crystal & system & functional & remark & result \\
\hline
α-cristobalite SiO$_2$(101) with 4.9 single Si-OH groups per nm² & reaction O-AlEt2* + O3 → O-AlEt(OOOEt)* (oxidant's insertion; following O-H* + AlEt3 → O-AlEt2* + C2H6; the grafted Al is bonded to one O and one OH of the surface), 1.63 nm² cell & r²SCAN+rVV10 & not checked against measurements; a barrierless path may exist; a lower path may exist; a spin crossing wasn't calculated; an electron probably moves on adsorption; its electronic state is in doubt; one determinant describes ozone poorly; the surface has already gained unpaired spins & activation energy with respect to the adsorbed reactant 0.22 eV \\
germanium (100)-(2×1) with a single fluorine on each dimer atom & etch step (*Ge)2GeF2 + Br(g) → (*Ge)GeBrF2 + *Ge• (Br• breaking the Ge-Ge back bond; once the site has reacted with 1 F2), 1.28 nm² cell & r²SCAN+rVV10 & this method missed its lab check on barriers; no saddle was found; semilocal DFT tends to lower or remove radicals' barriers & activation barrier from the start of the path 0.00 eV \\